m-HfO₂, In replacing Hf next to Si replacing Hf, charge 0, spin 1/2, about C1 symmetry, nucleus: O with 1 Si at 1.73 Å and 1 Hf at 2.22 Å, with the most spin; HSE (remark: a lower, rearranged state exists); isotropic ¹⁷O hyperfine coupling a: -69.1 MHz; axial ¹⁷O hyperfine coupling b (A∥ = a + 2b): -83.3 MHz; quadrupole coupling eQVzz/h of ¹⁷O: 8.43 MHz; field-gradient asymmetry η: 0.66; net spin on the atom (in its Voronoi cell): 0.509 electrons; net s spin on the atom (in its PAW sphere): 0.012 electrons